Computed values

With LAK on r2SCAN geometries, we obtain for an In atom (bonded to 6 O; 3.37 Å from the defect) at an O vacancy (charge +2; the missing O was bonded to 1 In and 2 Ga; nearest metals Ga at 2.0 Å, In at 2.1 Å, Ga at 2.3 Å, Zn at 2.7 Å and In at 3.4 Å) in amorphous phase of In-Ga-Zn-O with 3:1:1 cation stoichiometry (remark: such values missed their lab check, which had only other elements; a learned potential made the glass; the sign means little, as η is near 1) a quadrupole coupling constant C_Q of ¹¹⁵In of -143 MHz.